{"formula": "GeSSe", "sg": "P3m1, no. 156", "xc": "LDA", "remark": "without LO-TO splitting", "highest zone-center phonon [cm⁻¹]": 352}
{"formula": "HfC", "sg": "Fm-3m, no. 225", "case": "on the lattice of NbC", "xc": "PBEsol", "remark": "without LO-TO splitting", "highest zone-center phonon [cm⁻¹]": 544}
{"formula": "Cr3MoO12", "sg": "P4mm", "xc": "PET-MAD-S 1.6 (machine-learned potential)", "remark": "without LO-TO splitting", "highest zone-center phonon [cm⁻¹]": 1034}
{"formula": "purple plague (AuAl2)", "sg": "Fm-3m", "case": "-1% uniaxial strain along [111]", "xc": "EAM (force field)", "remark": "without LO-TO splitting", "highest zone-center phonon [cm⁻¹]": 193}
{"formula": "ZrSi5N8", "sg": "I-4, no. 82", "case": "on the lattice of GeSi5N8", "xc": "PBE", "remark": "without LO-TO splitting", "highest zone-center phonon [cm⁻¹]": 1020}
{"formula": "GeSb2S4", "sg": "I-4m2, no. 119", "xc": "RPBE", "remark": "without LO-TO splitting", "highest zone-center phonon [cm⁻¹]": 215}
{"formula": "HfGeO4", "sg": "Cmmm, no. 65", "xc": "PBEsol", "remark": "without LO-TO splitting", "highest zone-center phonon [cm⁻¹]": 800}
{"formula": "Mn2SnMoO7", "sg": "Cm", "xc": "MACE-MPA-0 (machine-learned potential)", "remark": "doubtful: it relaxed to a cell whose proportions differ from the given one's by over 8%; without LO-TO splitting", "highest zone-center phonon [cm⁻¹]": 872}
{"formula": "Ga3AlN2Sb2", "sg": "Pmm2", "xc": "PET-OMAD-S (machine-learned potential)", "remark": "without LO-TO splitting", "highest zone-center phonon [cm⁻¹]": 698}
{"formula": "hexagonal close-packed Os", "case": "+1% biaxial strain in the (11-20) plane", "xc": "PBE", "remark": "without LO-TO splitting", "highest zone-center phonon [cm⁻¹]": 199}
{"formula": "GaAlNP", "sg": "P3m1, no. 156", "case": "-2% biaxial strain in the (0001) plane", "xc": "LDA", "remark": "without LO-TO splitting", "highest zone-center phonon [cm⁻¹]": 560}
{"formula": "MgNiF4", "sg": "Cmmm, no. 65", "xc": "PBEsol", "remark": "without LO-TO splitting", "highest zone-center phonon [cm⁻¹]": 519}